monoclinic hafnium dioxide (P21/c), F_O-Nb_Hf / HSE (remark: some electrons of F_O–Nb_Hf(-3) may be the host's own; shallow levels aren't counted) / lowest charge at which the defect is stable: -3 e
alpha-Al2O3 (R-3c), vacancy of Al next to interstitial H / HSE (remark: the host may rearrange around v_Al–H_i(-4); v_Al–H_i(-4) may not be converged; shallow levels aren't counted) / lowest charge at which the defect is stable: -4 e
IGZO (InGaZnO4) (P2/m), Mg_Zn-V_Zn, alloy with ordered site occupancy / HSE (remark: shallow levels aren't counted) / lowest charge at which the defect is stable: -2 e
bixbyite indium sesquioxide, Sn_In-V_In / HSE (remark: shallow levels aren't counted) / lowest charge at which the defect is stable: -2 e